Q: What does r2SCAN meta-GGA give for Zr3CoZn intermetallic [Cmc21]?
A: The density is 7.06 g/cm³, the energy above competing phases is 14 meV/atom, the cohesive energy is 4.90 eV/atom and the states at Fermi level is 0.79 per eV per atom.

Q: What does r2SCAN meta-GGA give for ordered Hf0.5Ti0.5Mn [Fm-3m]?
A: The magnetic moment is 0.89 μB per atom.